{"compound": "amorphous SiO2 with 4.1 OH per nm²", "system": "reaction CHO2* + H2 → HCOOH + H* at a full inhibitor layer of HCOOH (bound by HCOOH + OH* → CHO2* + H2O; 4.1 per nm²), 1.45 nm² cell, gas at 10 Pa", "method": "transition-state theory on rev-vdW-DF2//r2SCAN+rVV10", "remark": "r2SCAN+rVV10 missed its lab check on layers' densities and losses; one patch of a glass that a learned potential made; the loss may only thin the layer; the slab has a lower form", "log10 of the net rate per site in s⁻¹, ignoring competing reactions (150 °C)": -11.8, "log10 of the net rate per site in s⁻¹, ignoring competing reactions (250 °C)": -9.2, "log10 of the net rate per site in s⁻¹, ignoring competing reactions (350 °C)": -7.5, "log10 of the net rate per site in s⁻¹, ignoring competing reactions (450 °C)": -6.2}
{"compound": "a-Al2O3 (7.2 OH/nm²)", "system": "reaction O-H* + SiCl4 → O-SiCl3* + HCl, 1.11 nm² supercell, gas pressure 10 Pa", "method": "transition-state theory on rev-vdW-DF2//r2SCAN+rVV10", "remark": "this method missed its lab check on sticking probabilities; a higher saddle may lie on the way; includes a surface proton's move; one patch of a glass that a learned potential made; other bonds change too; the slab has a lower form", "log10 of the net rate per site in s⁻¹, ignoring competing reactions (150 °C)": 4.1, "log10 of the net rate per site in s⁻¹, ignoring competing reactions (250 °C)": 3.6, "log10 of the net rate per site in s⁻¹, ignoring competing reactions (350 °C)": 3.0, "log10 of the net rate per site in s⁻¹, ignoring competing reactions (450 °C)": 2.6}
{"compound": "amorphous Si3N4 with 4.3 NH2 and 4.3 NH per 100 Å² of surface", "system": "reaction N-H* + Ru(C6H6)(chd) → N-Ru(chd)(C6H6·H)* (Ru(C6H6)(chd) = (benzene)(1,3-cyclohexadiene)ruthenium), 1.16 nm² supercell, gas pressure 10 Pa", "method": "transition-state theory on ωB97M-V//r2SCAN+rVV10", "remark": "r2SCAN+rVV10 missed its lab check on sticking probabilities; a lower path may exist; its edge-sharing tetrahedra may be unusually reactive; one patch of a glass that a learned potential made; the product can fall back, so it assumes a further step that takes 1 s; the slab has a lower form; with estimated vibrations", "log10 of the net rate per site in s⁻¹, ignoring competing reactions (150 °C)": -26.1, "log10 of the net rate per site in s⁻¹, ignoring competing reactions (250 °C)": -24.1, "log10 of the net rate per site in s⁻¹, ignoring competing reactions (350 °C)": -22.7, "log10 of the net rate per site in s⁻¹, ignoring competing reactions (450 °C)": -21.6}
{"compound": "Si(100)-(2×1), with one H on each dimer atom", "system": "reaction HfCp2Me2 → Hf(C5H5)2Me* + Me* (opening one of the surface's Si-Si bonds; HfCp2Me2 = bis(cyclopentadienyl)dimethylhafnium), 1.18 nm² cell, gas at 10 Pa", "method": "transition-state theory on optB88-vdW//r2SCAN+rVV10", "remark": "r2SCAN+rVV10 missed its lab check on sticking probabilities; a lower path may exist; with estimated vibrations", "log10 of the net rate per site in s⁻¹, ignoring competing reactions (150 °C)": -20.0, "log10 of the net rate per site in s⁻¹, ignoring competing reactions (250 °C)": -16.7, "log10 of the net rate per site in s⁻¹, ignoring competing reactions (350 °C)": -14.3, "log10 of the net rate per site in s⁻¹, ignoring competing reactions (450 °C)": -12.7}